- TiCo3 (P63/mmc), (0001) surface, 10.3 Å film: PBEsol+DMFT largest lasting moment of a d shell in the paramagnet 0.545 μB, largest instantaneous moment of a d shell 1.623 μB, mass enhancement of the quasiparticles 1.796
- FeCo5 (No. 123): TM net moment 1.81 μB per atom
- (001)-oriented LaSeO3F surface (No. 11), film thickness 6.7 Å: PBEsol surface energy 0.42 J/m²
- Ba4SO3 (No. 215): BEEF-vdW mean electron mass 0.42 electron masses
- LaBiO2Br2 (No. 99): rev-vdW-DF2 median energy of the optical transitions 5.787 eV
- (11-20)-oriented Sc2Te3 surface (No. 148), film thickness 10.6 Å: vdW-DF3-opt1 electron affinity 5.04 eV
- Cd2HgZnS4 (Pmm2), neutral Zn-on-Cd antisite, 32-atom cell, from the pure elements: LDA (remark: doubtful: it includes the strain energy of another functional's geometry) defect formation energy -0.25 eV
- (11-20)-oriented CdHg3Te4 surface (No. 160), film thickness 9.2 Å: r2SCAN mean distance to the nearest neighbour 2.772 Å, distance between the film's outermost nuclei 7.564 Å, shortest distance between two atoms 2.757 Å
- Ni4SnSiO8 (No. 216): PBEsol+SOC largest spin moment on one atom 1.540 μB, largest orbital moment on one atom, in size 0.142 μB
- Sc6In2O (No. 225): PBEsol energy of formation -1.02 eV per atom
- (110)-oriented Tl2S2Te surface (No. 36), film thickness 11.9 Å: mTASK electron affinity 2.16 eV
- NaHfZr2O6 (No. 8): PBEsol volume 12.6 Å³ per atom